DFT results

According to r2SCAN meta-GGA, a defect pair of interstitial nitrogen and interstitial carbon (N$_{\mathrm{i}}$–C$_{\mathrm{i}}$) in diamond cubic Si (charge 0, Cs symmetry, local vibrational mode: the 5th highest of 6, mostly of atoms other than the defect's N and C) has a share of the mode's kinetic energy (on a Si 1.77 Å from the defect's N) of 0.41, a share of the mode's kinetic energy (on a Si 1.74 Å from the defect's N) of 0.30, a share of the mode's kinetic energy (on a Si 1.72 Å from the defect's N) of 0.17, a share of the mode's kinetic energy (on a nearby Si, the higher in share of 2 such) of 0.02, a share of the mode's kinetic energy (on a nearby Si, the lower in share of 2 such) of 0.02 and a share of the mode's kinetic energy (on the defect's N) of 0.02.